{"formula": "AlN", "case": "(0001)-plane biaxial strain: +3.6%", "xc": "rev-vdW-DF2", "energy relative to the unstrained structure [meV per atom]": 35.11, "average in-plane normal stress (+ tensile, − compressive) [GPa]": 13.86}